Simulation summary

Compound; Symmetry; System; Functional; Remark; Result
Hg4SeTe3; R3m; -; Stillinger-Weber (force field); -; cell volume per atom 32.2 Å³ per atom
SnSi11; C222; at 3 GPa; r2SCAN meta-GGA; -; "lattice parameter a 2.677 Å; lattice parameter b 6.817 Å; crystal density 3.733 g/cc; mean nearest-neighbor separation 2.477 Å; maximum distance from Sn to its first-shell neighbors 2.798 Å; volume change -2.772 %"
Ge2SbGaTe5; P3m1; -; DFT-LDA; -; formation energy per atom -0.12 eV/atom
RuCoPtCu; P4mm; -; GGA-PBE; doubtful; net spin moment 0.00 Bohr magnetons per atom